Computed values

DSH gives Tl2SeCl4Br2 (I4/mmm) (-1.5% biaxial strain in the (001) plane) a calculated VBM–CBM gap of 3.58 eV.
LDA (VWN) gives the lead zirconium sulfide PbZrS3 (Pm-3m) a calculated VBM–CBM gap of 0.41 eV.
PBEsol gives the zirconium iron germanide Zr4Fe7Ge6 (Im-3m) (+3% biaxial strain in the (001) plane) (remark: doubtful) a calculated VBM–CBM gap of 0.00 eV.
LDA predicts that CuBi (Pmma) has a calculated VBM–CBM gap of 0.00 eV. In the lab, CuBi (phase not stated) shows a band gap of 0 eV (a metal, no gap).
HSE12 gives intermetallic TiNi5Cu2 (I4/mmm) (-0.8% biaxial strain in the (001) plane) a calculated VBM–CBM gap of 0.00 eV.
LDA+SOC gives the potassium magnesium iridium chloride KMgIrCl6 (P312) a calculated VBM–CBM gap of 1.94 eV.
SCAN0 predicts that ordered In0.4Ga0.4Al0.2Sb (C2221) (+0.5% biaxial strain in the (001) plane) has a calculated VBM–CBM gap of 1.15 eV.
PBEsol+SOC gives Sc4P2SbAsO16 (Immm) a calculated VBM–CBM gap of 0.94 eV.
HLE16 gives C28H24N2O4S4 (P-1) a calculated VBM–CBM gap of 1.17 eV.
HSE06 gives the chromium silver selenide CrAg3Se4 (P-43m) a calculated VBM–CBM gap of 0.00 eV.
HSE12s gives hexagonal ZrO a calculated VBM–CBM gap of 0.00 eV.
HSE06 predicts that Hf3Zr3PdSb2 (P-62m) (+4.5% biaxial strain in the (0001) plane, other dimensions held) has a calculated VBM–CBM gap of 0.00 eV.